monoclinic (P21/c) HfO2 with Al on 3.12% of the cation sites, Gd on 3.12% of the cation sites and compensating vacancies on 1.56% of the O sites, stress-free, one quasi-random Hf30AlGdO63 cell
functional: r2SCAN+rVV10
effective coordination number of O: 3.4
average bond length of O: 2.119 angstrom

(Ca, Ti)-codoped AlN in the rocksalt structure (16.7% and 16.7% of cation sites, respectively), fully relaxed, single Al₃₂Ca₈Ti₈N₄₈ SQS
functional: r2SCAN+rVV10
effective coordination number of N: 5.3
average bond length of N: 2.074 angstrom